DFT results

| crystal | space group | theory | remark | result |
|---|---|---|---|---|
| Pnma CaZrO3(010) on P4/nmm LaSF(001) | - | r²SCAN+rVV10 with HSE06 band edges | - | valence-band offset (CaZrO<sub>3</sub> minus LaSF) -1.38 eV; conduction-band offset (CaZrO<sub>3</sub> minus LaSF) 1.89 eV |
| PrCd(110) (Pm-3m)/BP(110) (F-43m) | - | r²SCAN+rVV10 | this method failed a lab check: work of separation | interfacial work of separation 2.18 J/m2 |
| Fm-3m ThGe(100) on Fm-3m ZrN(100) | - | r²SCAN+rVV10 | - | interfacial work of separation 1.52 J/m2; minimum distance across the interface d<sub>min</sub> 2.80 angstrom; contact potential difference V<sub>CPD</sub> 1.78 eV |
| TiSi<sub>2</sub>(010) (Cmcm)/SnF<sub>4</sub>(001) (I4/mmm) | - | r²SCAN+rVV10 | - | minimum distance across the interface d<sub>min</sub> 1.77 angstrom; dipole-induced potential shift at the interface -3.43 eV |
| orthorhombic Ca<sub>3</sub>Hf<sub>2</sub>O<sub>7</sub> | Cmc2<sub>1</sub> | r²SCAN | - | volume 13.3 A^3/atom |
| Na<sub>2</sub>S(110) (Fm-3m)/ZrOS(110) (P2<sub>1</sub>3) heterojunction | - | r²SCAN+rVV10 with HSE06 band edges | - | valence-band offset (Na<sub>2</sub>S minus ZrOS) 0.121 eV; conduction-band offset (Na<sub>2</sub>S minus ZrOS) 0.225 eV |
| Ir(111) (Fm-3m)/Zn<sub>2</sub>PN<sub>3</sub>(100) (Cmc2<sub>1</sub>) | - | r²SCAN+rVV10 | this method failed a lab check: work of separation | interfacial work of separation 2.32 J/m2 |
| Sr<sub>2</sub>Ta<sub>2</sub>O<sub>7</sub>(010) (Cmcm)/CuAlO<sub>2</sub>(10-10) (P6<sub>3</sub>/mmc) | - | r²SCAN+rVV10 | - | interfacial work of separation 0.838 J/m2; minimum distance across the interface d<sub>min</sub> 2.16 angstrom; dipole-induced potential shift at the interface -2.31 eV |
| P21/c Ag2SiS3(001) on F-43m BeS(100) | - | r²SCAN+rVV10 with HSE06 band edges | - | valence-band offset (Ag<sub>2</sub>SiS<sub>3</sub> minus BeS) 0.0615 eV; conduction-band offset (Ag<sub>2</sub>SiS<sub>3</sub> minus BeS) -1.51 eV |
| Re(0001) on In2O3(0001) (corundum structure) | - | r²SCAN+rVV10 | this method failed a lab check: a work of adhesion's change between two substrates | interfacial work of separation 1.87 J/m2; interfacial work of adhesion (bounded above by 2γ of the metal) 1.87 J/m2; equilibrium wetting angle θ<sub>eq</sub> 115 degrees |
| junction between GaSb<sub>0.1875</sub>As<sub>0.8125</sub> and MgS, (110) orientation, at the in-plane lattice constant of GaAs | - | HSE06+SOC | - | valence-band offset (GaSb0.1875As0.8125 minus MgS) 3.00 eV; calculated band gap of GaSb0.1875As0.8125 1.04 eV; calculated band gap of MgS 4.53 eV |
| BN(0001) (P6<sub>3</sub>/mmc)/MoS<sub>2</sub>(0001) (R3m) heterojunction | - | r²SCAN+rVV10 with HSE06 band edges | - | valence-band offset (BN minus MoS<sub>2</sub>) -0.557 eV; conduction-band offset (BN minus MoS<sub>2</sub>) 3.55 eV |